Simulation summary

DFT-r2SCAN run on barium neodymium indium oxide BaNdInO₄ in P2₁/c finished: principal EFG component Vzz at the Ba site = 10.4 ×10²¹ V/m², asymmetry parameter of the electric field gradient at Ba = 0.57, Ba quadrupolar coupling magnitude = 59.2 MHz, highest Ba NQR frequency = 31.2 MHz, principal EFG component Vzz at the In site = -6.12 ×10²¹ V/m², asymmetry parameter of the electric field gradient at In = 0.86